DFT results

Q: What does optB88-vdW//r2SCAN+rVV10 give for the reaction N-[C6H12BO2]* + Hf(NMe2)4 → N-Hf(NMe2)3* + [C6H12BO2]NMe2 (Hf(NMe2)4 = tetrakis(dimethylamido)hafnium) at a full inhibitor layer of pinacolborane (bound by HBpin + H* → BC6H12O2* + H2; 1.7 per nm²) on a-Si₃N₄ surface bearing 4.3 NH₂ groups and 4.3 NH groups per nm² (1.16 nm² cell) (remark: not checked against measurements; its edge-sharing tetrahedra may be unusually reactive; one patch of a glass that a learned potential made; the slab has a lower form)?
A: The transition-state level, with the zero of energy at the separated reactants is 0.89 eV, the activation energy from the adsorbed state is 2.07 eV, the energy change of reaction from isolated reactants to adsorbed products is 0.21 eV and the reaction energy including product desorption, relative to the separated reactants is -0.34 eV.

Task: estimate the transition-state theory on optB88-vdW//r2SCAN+rVV10 result for diethylzinc adsorbed on a full inhibitor layer of (dimethylamino)trimethylsilane (bound by SiMe3(NMe2) + H* → SiC3H9* + C2H7N; 2.5 per nm²), less one molecule per cell, on OH-terminated amorphous HfO₂ (6.7 OH nm⁻²) (1.19 nm² cell) (remark: not checked against measurements; one patch of a glass that a learned potential made; with estimated vibrations).
Answer: activation energy for molecular desorption from the Arrhenius equation at 250 °C 0.98 eV, log10 of the rate constant for non-dissociative desorption in s⁻¹ at 150 °C 6.4, log10 of the rate constant for non-dissociative desorption in s⁻¹ at 250 °C 8.6 and log10 of the rate constant for non-dissociative desorption in s⁻¹ at 350 °C 10.1

Q: What does r2SCAN+rVV10 give for RuO4 adsorbed on a full inhibitor layer of hexafluoroacetylacetone (enol) (bound by Hhfac → C5HO2F6* + ½ H2; 2.8 per nm²), less one molecule per cell, on bare TiN(100) slab (1.78 nm² cell)?
A: The shortest O–Ti distance between the molecule and the surface (O in the molecule, Ti in the surface) is 1.74 Å, the h(Ru) of the precursor above the uppermost heavy atom of the unperturbed layer is -3.4 Å and the adsorbate net charge from Bader analysis is -2.36 e.

Task: estimate the transition-state theory on r2SCAN+rVV10 result for the reaction [C6H5O3P]H* + MoCl5 → [C6H5O3P]MoCl4* + HCl at a full inhibitor layer of phenylphosphonic acid (bound by PhPO3H2 → PC6H6O3* + ½ H2; 2.0 per nm²) on bare (110) face of tungsten (1.48 nm² cell, gas at 10 Pa) (remark: not checked against measurements; with estimated vibrations).
Answer: log10 of the backward rate constant (s⁻¹) at 400 °C 11.9 and log10 of the reaction probability per surface collision at 400 °C 0.0

Task: estimate the r2SCAN+rVV10 result for the reaction Ru(tmm)(CO)3 → Ru(tmm)(CO)2* + CO* (Ru(tmm)(CO)3 = tricarbonyl(trimethylenemethane)ruthenium) on bare Cu(110) (1.08 nm² cell) (remark: this method missed its lab check on barriers; a higher saddle may lie on the way).
Answer: transition-state level, with the zero of energy at the separated reactants -2.05 eV

Task: estimate the transition-state theory on r2SCAN+rVV10 result for the reaction O-H* + Ru(cymene)(chd) → O-Ru(cymene)(chd·H)* (Ru(cymene)(chd) = (1,3-cyclohexadiene)(p-cymene)ruthenium) on wurtzite CoO(0001) with 5.7 bridging OH per nm² (a model of cobalt's native oxide) (1.40 nm² cell, gas at 10 Pa) (remark: this method missed its lab check on sticking probabilities; a lower path may exist).
Answer: log10 of the prefactor of the reaction from the adsorbed state in s⁻¹ at 250 °C 12.2 and decadic logarithm of the rate coefficient in s⁻¹ for reaction out of the adsorbed state at 250 °C 0.4

Q: What does transition-state theory on HSE06-D3(BJ)//r2SCAN+rVV10 give for the reaction O-H* + Ru(EtCp)2 → O-Ru(EtCp)* + EtCpH (Ru(EtCp)2 = bis(ethylcyclopentadienyl)ruthenium) at a full inhibitor layer of benzoic acid (bound by PhCOOH + OH* → C7H5O2* + H2O; 3.4 per nm²) on OH-terminated amorphous SiO₂ (4.1 OH nm⁻²) (1.45 nm² cell, gas at 10 Pa) (remark: not checked against measurements; from a constrained structure, not a true saddle; one patch of a glass that a learned potential made; the slab has a lower form; with estimated vibrations)?
A: The decadic logarithm of the rate coefficient in s⁻¹ for reaction out of the adsorbed state at 250 °C is -60.6.

Q: What does r2SCAN+rVV10 give for the reaction Ru(EtCp)2 → C14H17Ru* + H* (by C-H scission, with the H going to the surface's O; Ru(EtCp)2 = bis(ethylcyclopentadienyl)ruthenium) at a full inhibitor layer of aniline (bound by aniline → C6H6N* + ½ H2; 4.0 per nm²) on Ru(0001) with O adatoms occupying 25% of the hcp hollow sites in a (2×2) array (1.76 nm² cell) (remark: not checked against measurements; the inhibitors move aside, over an unknown barrier)?
A: The transition-state level, with the zero of energy at the separated reactants is 1.81 eV, the activation energy from the adsorbed state is 2.52 eV, the increase in TS energy caused by the inhibitor, relative to the uninhibited surface, each at its best site is 2.62 eV and the energy change of reaction from isolated reactants to adsorbed products is 1.25 eV.

Task: estimate the rev-vdW-DF2//r2SCAN+rVV10 result for the reaction Hf(MeCp)2Me(OMe) → Hf(MeCp)2(OMe)* + Me* (Hf(MeCp)2Me(OMe) = methoxo(methyl)bis(methylcyclopentadienyl)hafnium) on bare NiAl(110) slab (0.92 nm² cell) (remark: r2SCAN+rVV10 missed its lab check on barriers).
Answer: activation energy from the adsorbed state 1.30 eV and transition-state level, with the zero of energy at the separated reactants 0.25 eV